Task: estimate the HSE06 result for a $\mathrm{Ta_{Hf}}$-$\mathrm{O_{i}}$ pair in ordered Hf$_{0.5}$Zr$_{0.5}$O$_{2}$ (Pc, monoclinic) (polar orthorhombic phase, Hf and Zr in alternate (001) planes, charge -2, spin 1/2, about C1 symmetry, nucleus: Hf with 8 O at 2.10 to 2.59 Å, 3.32 Å from the atom with the most spin) (remark: hardly checked against measurements for such a metal; the isotropic part lacks core polarization).
Answer: principal ¹⁷⁷Hf hyperfine value (smallest in size) -4.78 MHz, principal ¹⁷⁷Hf hyperfine value (middle in size) -7.44 MHz and principal ¹⁷⁷Hf hyperfine value (largest in size) -7.95 MHz

Q: What does HSE06 give for a $\mathrm{Lu_{Hf}}$-$\mathrm{Sn_{Hf}}$ pair in monoclinic HfO$_{2}$ (P2$_{1}$/c, monoclinic) (charge 0, spin 1/2, about C1 symmetry, nucleus: Hf with 7 O at 2.00 to 2.32 Å, 2.15 Å from the atom with the most spin) (remark: the isotropic part lacks core polarization)?
A: The principal ¹⁷⁷Hf hyperfine value (smallest in size) is -22.9 MHz, the principal ¹⁷⁷Hf hyperfine value (middle in size) is -25.4 MHz and the principal ¹⁷⁷Hf hyperfine value (largest in size) is -27.0 MHz.